Crystal, System, Theory, Remark, Peak electron-impact total ionization cross section (TICS) [Å²], Electron energy E_max at peak ionization cross section [eV]
gaseous CuHCl, name: chlorohydridocopper, binary-encounter-Bethe (BEB) theory on Hartree-Fock orbitals with an ωB97M-V threshold, not checked against measurements; Hartree-Fock's electronic state may differ from DFT's, 7.08, 70
gaseous InMe2(OAc), name: (acetato)dimethylindium, binary-encounter-Bethe (BEB) theory on Hartree-Fock orbitals with an ωB97M-V threshold, not checked against measurements, 16.4, 84